First-principles data

According to DFT-r2SCAN, V_Ge^× in GaCuZrGe in #129 (32 atoms/cell) has a mean outward NN displacement Δr around the defect of -0.046 Å and a maximum atomic displacement in the host lattice of 0.096 Å.
At the DFT-r2SCAN level, the (010) face of Ir3B2 in #43 (9.0 Å thick) shows a mean distance to the closest neighbouring atom of 2.084 Å, a distance between the top and bottom atomic planes of the slab of 7.860 Å and a shortest interatomic distance of 2.042 Å.
At the r2SCAN+rVV10 level, Bi substituting for Pt in PtTeCl2 in P21/m (1 in 8) shows a net spin magnetization integrated over the cell of 1 Bohr magnetons and a maximum site-projected spin moment of 0.366 Bohr magnetons.
According to DFT-HSE06, Pb2SrTe3 in #12 has a hole effective mass (harmonic mean over directions) of 0.196 mₑ.
At the DFT-HSE06 level, Sb_Sn (4-fold site) in Sn2Ir2Mg in #13 (site fraction 1/12) (remark: doubtful: it includes the strain energy of another functional's geometry) shows a substitution energy E_sub of 0.08 eV.
At the optB88-vdW level, a neutral Ir vacancy in Ba2IrAgN in P4/mmm (30-atom cell) shows a mean density of states in a window of roughly ±0.4 eV centred on E_F of 0.481 states/eV per atom.
At the DFT-r2SCAN level, the (110) face of Ba4SbS2 in #63 (8.9 Å thick) shows a surface formation energy of 0.49 J/m².
At the DFT-r2SCAN level, Ti2HfLa4O12 in #148 shows a heat of formation of -3.76 eV/atom.
According to r2SCAN+D3(BJ), N_O (site 8 of 8) in Zn4Sn3MgO8 in #6 (site fraction 1/16) has a net spin magnetization integrated over the cell of 1 Bohr magnetons and a maximum site-projected spin moment of 0.121 Bohr magnetons.
According to PET-OMat-S (machine-learned potential), Ga2Al2BN5 in Imm2 has a heat of formation of -0.83 eV/atom.
At the r2SCANh level, SnSb2Te4 in #166 shows a calculated largest eigenvalue gap in the neighborhood of the Fermi level of 0.614 eV and a calculated energy gap between occupied and unoccupied states of 0.614 eV.
At the r2SCAN+rVV10 level, a film, in (001) orientation, of gallium(II) bromide (ca. 10 Å thick, outermost bromine exchanged for chlorine) shows a calculated direct gap E_g,dir of 3.532 eV.
At the DFT-PBEsol level, the (10-10) surface of Cs3ClBr2 in P-3m1 (13.0 Å film) shows an E_vac − E_CBM of 1.68 eV.
At the r2SCAN+rVV10 level, the (001) face of TiWO4 in #4 (5.1 Å thick) shows a calculated direct gap E_g,dir of 0.622 eV.
According to BLYP, SnPb3MgS5 in #160 has a hole effective mass (harmonic mean over directions) of 0.175 mₑ.
At the DFT (LDA) level, the (0001) face of In3Mg4 in #176 (10.6 Å thick) shows a work function of 3.62 eV.
At the DFT-HSE06 level, NiRuTa2Si2 in #160 shows a calculated largest eigenvalue gap in the neighborhood of the Fermi level of 1.269 eV and a calculated energy gap between occupied and unoccupied states of 1.269 eV.
According to vdW-DF2, NiMoP in #62 has a mean density of states in a window of roughly ±0.4 eV centred on E_F of 0.759 states/eV per atom.
At the HSEsol+SOC level, the (11-20) face of Cu2RhBa in #160 (6.4 Å thick) shows a calculated bandgap energy of 0.00 eV.
When bulk RbSb (P212121) is measured, the band gap is 0.88 eV. At the DFT-HSE06 level, the (001) surface of RbSb in P212121 (12.7 Å film) shows a calculated direct gap E_g,dir of 1.328 eV.
At the DFT-PBEsol level, Mg_Ca in Pt9Ca2Sr in #12 (site fraction 1/6) shows a mean density of states in a window of roughly ±0.4 eV centred on E_F of 0.581 states/eV per atom.
According to r2SCAN+rVV10, W_Sn (site 1 of 2) in tin(IV) sulfide in #166 (site fraction 1/12) (remark: doubtful) has a substitution energy E_sub of 0.49 eV.
According to mBEEF, the (110) face of Zn2TiMg in #225 (8.9 Å thick) (remark: doubtful: it includes the strain energy of another functional's geometry) has a surface formation energy of 1.33 J/m².
At the DFT-HSE06 level, the (11-20) face of Ga2ZnPd2Y in #164 (6.4 Å thick) (remark: doubtful) shows a mean density of states in a window of roughly ±0.2 eV centred on E_F of 0.424 states/eV per atom.
According to DFT-r2SCAN, v_Hf^× in VTaHfC2 in #160 (35-atom supercell, referenced to the pure elements) has an E_form of 5.27 eV.
According to DFT-PBEsol, Hg substituting for In (site 2 of 3) in Cu4In3Sn in Pmm2 (1 in 12) has a substitution energy E_sub of 0.34 eV.
According to DFT-HSE06, S_O in pyrite-type ruthenium(IV) oxide (site fraction 1/32) has a mean density of states in a window of roughly ±0.4 eV centred on E_F of 0.290 states/eV per atom.
According to HSE03, Ti_Ta^× in Mo3TaTi2 in #156 (36 atoms/cell) has a mean density of states in a window of roughly ±0.4 eV centred on E_F of 0.849 states/eV per atom.
At the DFT-r2SCAN level, Fe_Ca^× in TaFeCaO5 in #15 (32 atoms/cell) shows a photon energy at which the absorption coefficient reaches 10 μm⁻¹ of 3.173 eV, a reflectivity at 589 nm of 16.05 %, a refractive index at 589 nm of 2.337, a k (589 nm) of 0.023, a refractive index at 193 nm of 1.865 and a k (193 nm) of 1.142.
According to MS2, Nb3SeS in Cmcm (remark: doubtful: it includes the strain energy of another functional's geometry) has a heat of formation of -0.69 eV/atom.
According to GW (G0W0 from r2SCAN), InSiTe3 in #162 has a calculated direct gap E_g,dir of 1.340 eV.
At the DFT-HSE06 level, Ga_Au in Au4Pd2Ca in #139 (site fraction 1/16) shows a substitution energy E_sub of -0.63 eV.